Calculated properties

Task: estimate the harmonic transition-state theory on optB88-vdW//rev-vdW-DF2 result for the reaction Ru(chd)(CO)3* → Ru(chd)(CO)2* + CO* on Al-terminated RuAl(100) precovered with 1.9 CH3CH(CH2)CH3 per nm² (1.61 nm² cell, chd: 1,3-cyclohexadiene) (remark: the same calculation in rev-vdW-DF2 missed its lab check on clean surfaces' barriers; any barrier to entering the layer is left out; DFT didn't follow the whole path; may be too fast, as any rise to the separated fragments isn't counted).
Answer: log10 of the reaction probability per collision from the gas (300 °C, if the layer doesn't block it) 0.0